First-principles data

compound & symmetry & system & method & result & measured \\
\hline
ordered SrZnGe0.5Sn0.5 & P-6m2, hexagonal & - & PET-OMat-S (machine-learned potential) & formation energy from the elements -0.5 eV per atom & - \\
InGa5Te3Se3 & Cm, monoclinic & at 1.5 GPa & r2SCAN+D3(BJ) & distance from tellurium to the furthest atom in its first coordination sphere 2.801 Å; ΔV/V -6.109 % & - \\
Ti2Rh2In & P4/mbm, tetragonal & on the lattice of Ti2Co2In & r²SCAN & ⟨dNN⟩ 2.528 Å; average distance from the Rh site to its 11 nearest neighbors 2.657 Å & - \\
Fe3Al & Fm-3m & +0.75% uniaxial strain along [110] & PBEsol & density of electronic states g(E) within roughly 0.2 eV on either side of the Fermi level 0.889 states/eV per atom; Fermi-surface average of vF 2.401 10⁵ m/s; spin polarisation near the Fermi level -37.43 %; maximum spin magnetic moment on a single atom 2.312 μ_B; magnetocrystalline anisotropy energy (positive for an easy axis) 0.006 meV/atom; Ku 0.086 MJ/m³ & unstrained Fe3Al (D03, Fm-3m): ordered moment = 1.46 μB (for Fe, 298 K, A site, neutron diffraction); unstrained Fe3Al (Fe3Al-type ordered, Fm-3m): magnetic anisotropy constant = -0.019 MJ/m³ (80 K, K1, annealed, ordered) \\